First-principles data

compound, functional, V_doped − V_undoped [Å³], residual energy following removal of the dopant impurity [eV], magnitude of the irreversible volume change left after dopant removal [Å³]
"Sn-doped a-Pt0.50Si0.50/Si contact (sample 2, dopant on Si site 1 in plane 2, with 4 Si neighbors)", DFT-r2SCAN, 7.24, 0.00048, 0.23
"B-doped a-Ti0.50(Si,Ge)0.50/Si0.5Ge0.5 contact sample 13 (dopant on Si site 1, plane 1, coordination: 2 Ge + 2 Si)", DFT-r2SCAN, -11.2, 0.00011, 0.26
"Sn-doped a-Ti0.50Si0.50/Si contact sample 7 (dopant on Si site 1, layer 1, coordination: 3 Ti + 3 Si)", DFT-r2SCAN, 8.13, 0.025, 3.1
"Ga in a void of the film (site 1, with 4 Ge as neighbours) at a contact of amorphous Ti0.50Ge0.50 on Ge, sample 4", DFT-r2SCAN, 3.17, 0.0020, 0.18
"Ga for Si in plane 4 (site 1, with 4 Si as neighbours) at a contact of amorphous Zr0.50Si0.50 on Si, sample 1", DFT-r2SCAN, -0.0458, -0.00032, 0.15
selenium incorporated in the film on the silicon site surrounded by 6 titanium and 1 silicon atoms (site 13) in sample 8 of silicon contacted with amorphous Ti0.50Si0.50, DFT-r2SCAN, 3.34, 0.00036, 0.029
"B-doped a-Ti0.50Si0.50/Si contact (sample 20, dopant on Si site 2 in plane 4, with 4 Si neighbors)", DFT-r2SCAN, -10.4, 0.00076, 0.40
"Sb-doped a-Ti0.50Si0.50/Si contact (sample 17, dopant on Si site 1 in plane 3, with 4 Si neighbors)", DFT-r2SCAN, 9.23, 0.00083, 0.11
"B-doped a-Hf0.50Si0.50/Si contact (sample 1, dopant on Si site 2 in plane 4, with 4 Si neighbors)", DFT-r2SCAN, -10.7, 0.00070, 0.19
"P for Si in plane 5 (site 1, with 2 Ge and 2 Si as neighbours) at a contact of amorphous Ti0.33(Si,Ge)0.67 on Si0.5Ge0.5, sample 2", DFT-r2SCAN, -0.0759, -7e-05, 0.0060
"Ga impurity occupying the Si site with 1 Ti, 1 Ge and 3 Si neighbours at the interface between Si0.5Ge0.5 and amorphous Ti0.50(Si,Ge)0.50 (plane 1, site 2, wide sample 9)", DFT-r2SCAN, -0.478, 0.0014, 0.028
"As-doped a-Ni0.50Si0.50/Si contact (sample 4, dopant on Si site 3 in plane 2, with 4 Si neighbors)", DFT-r2SCAN, 2.65, 0.00055, 0.23